First-principles data

| Compound | Space group | Case | Functional | Remark | net atomic charge of N from Bader analysis, defect charge state +5 [e] | net atomic charge of N from Bader analysis, defect charge state +4 [e] | net atomic charge of N from Bader analysis, defect charge state +3 [e] | net atomic charge of N from Bader analysis, defect charge state 0 [e] | net atomic charge of N from Bader analysis, defect charge state -1 [e] |
|---|---|---|---|---|---|---|---|---|---|
| ZrSiO4 | I41/amd | interstitial N | DFT (r2SCAN) | this charge state isn't settled | 0.95 | 0.74 | 0.56 | -0.80 | -1.19 |